| Formula | Symmetry | Method | Magnetization M [Bohr magnetons per atom] |
|---|---|---|---|
| RbCr2OSe2 | P4/mmm, no. 123 | r2SCAN | 0.00 |
| NiPt3Si2 (nickel platinum silicide) | P-62m, no. 189 | r2SCAN | 0.00 |